Computed values

When C18 Hg1 Si18 in P3m1 is calculated with DFT-r2SCAN, the calculated density is 3.87 g/cm3, the energy relative to the most stable decomposition products is 38 meV per atom and the crystal binding energy relative to isolated atoms is 6.24 eV/atom.

When iron(III) oxide in C2/m is calculated with r2SCAN+U, the calculated density is 4.78 g/cm3 and the energy relative to the most stable decomposition products is 45 meV per atom. Experiment gives Fe2O3 (R-3c) a density of 5.3 g/cm³ (native mineral).

We ran DFT-r2SCAN on palladium(II) oxychloride in I41/amd and found that its calculated density is 4.97 g/cm3, its energy relative to the most stable decomposition products is 26 meV per atom and its crystal binding energy relative to isolated atoms is 3.34 eV/atom.

When Cu1 Ni1 P2 Sr1 in I-4m2 is calculated with DFT-r2SCAN, the calculated density is 5.71 g/cm3, the energy relative to the most stable decomposition products is 51 meV per atom, the crystal binding energy relative to isolated atoms is 4.16 eV/atom and the electronic DOS g(E_F) is 0.30 per eV per atom.

When B4 C1 N1 Ti4 in R-3m is calculated with DFT-r2SCAN, the calculated density is 4.77 g/cm3, the energy relative to the most stable decomposition products is 63 meV per atom, the crystal binding energy relative to isolated atoms is 6.80 eV/atom and the electronic DOS g(E_F) is 0.27 per eV per atom.

We ran DFT-r2SCAN on TmTa3B8 in P6/mmm and found that its calculated density is 11.53 g/cm3, its energy relative to the most stable decomposition products is 28 meV per atom and its electronic DOS g(E_F) is 0.19 per eV per atom.

We ran r2SCAN+U on Al1 B1 Be1 O6 Ti1 in R3 and found that its calculated density is 3.70 g/cm3 and its energy relative to the most stable decomposition products is 92 meV per atom.

When C4 Li1 O2 Ti5 in P-3m1 is calculated with DFT-r2SCAN, the calculated density is 4.60 g/cm3, the energy relative to the most stable decomposition products is 1 meV per atom, the crystal binding energy relative to isolated atoms is 6.73 eV/atom and the electronic DOS g(E_F) is 0.10 per eV per atom.

When B2 K3 Nb2 O12 Ta1 in Cm is calculated with DFT-r2SCAN, the calculated density is 4.39 g/cm3, the energy relative to the most stable decomposition products is 0 meV per atom and the crystal binding energy relative to isolated atoms is 6.28 eV/atom.

We ran DFT-PBEsol on Au10Ga2Al33N35 in P3m1 and found that its calculated density is 6.35 g/cm3, its energy relative to the most stable decomposition products is 27 meV per atom and its electronic DOS g(E_F) is 0.04 per eV per atom.

We ran DFT-r2SCAN on Cu3 I2 In1 Te2 in P-4m2 and found that its calculated density is 5.84 g/cm3, its energy relative to the most stable decomposition products is 34 meV per atom and its crystal binding energy relative to isolated atoms is 2.92 eV/atom.

When Cr1 Li1 O8 Sb4 in P-4b2 is calculated with DFT-r2SCAN, the calculated density is 5.38 g/cm3, the energy relative to the most stable decomposition products is -2 meV per atom and the crystal binding energy relative to isolated atoms is 4.41 eV/atom.